Calculated properties

When monoclinic NiV3(PO4)4 (space group No. 6) is calculated with r2SCAN+U, the elastic constant (C11) is 139 GPa, the elastic constant (C12) is 10.7 GPa, the elastic constant (C13) is 59.1 GPa, the elastic constant (C22) is 165 GPa, the elastic constant (C23) is 3.5 GPa and the elastic constant (C33) is 168 GPa.
We ran r2SCAN meta-GGA on monoclinic Ba8SrPt4 (space group No. 12) and found that its elastic constant (C11) is 31.4 GPa, its elastic constant (C12) is 12.0 GPa, its elastic constant (C13) is 10.9 GPa, its elastic constant (C22) is 35.5 GPa, its elastic constant (C23) is 13.9 GPa and its elastic constant (C33) is 30.4 GPa.
We ran r2SCAN meta-GGA on LiNbWO6 (space group P-421m) and found that its elastic constant (C11) is 219 GPa, its elastic constant (C12) is 130 GPa, its elastic constant (C13) is 59.7 GPa, its elastic constant (C33) is 158 GPa, its elastic constant (C44) is 45.5 GPa and its elastic constant (C66) is 172 GPa.
When tetragonal La4Y5 (space group No. 139) is calculated with r2SCAN meta-GGA, the elastic constant (C11) is 64.7 GPa, the elastic constant (C12) is 4.0 GPa, the elastic constant (C13) is 22.4 GPa, the elastic constant (C33) is 44.7 GPa, the elastic constant (C44) is 31.7 GPa and the elastic constant (C66) is 10.7 GPa.
We ran r2SCAN+rVV10 on monoclinic CdI3 (space group No. 5) and found that its elastic constant (C44) is 8.7 GPa, its elastic constant (C55) is 6.2 GPa, its elastic constant (C66) is 5.4 GPa, its elastic constant (C15) is 8.5 GPa, its elastic constant (C25) is -1.1 GPa and its elastic constant (C35) is -0.7 GPa.
We ran r2SCAN meta-GGA on orthorhombic PdAu (space group No. 51) and found that its elastic constant (C11) is 250 GPa, its elastic constant (C12) is 123 GPa, its elastic constant (C13) is 114 GPa, its elastic constant (C22) is 204 GPa, its elastic constant (C23) is 167 GPa and its elastic constant (C33) is 241 GPa.
We ran r2SCAN meta-GGA on Fe7Ni3 (space group C2/m) and found that its elastic constant (C46) is -2.5 GPa.
When Y6PdCu5 (space group Cmmm) is calculated with r2SCAN meta-GGA, the elastic constant (C44) is 35.2 GPa, the elastic constant (C55) is 35.4 GPa and the elastic constant (C66) is 36.4 GPa.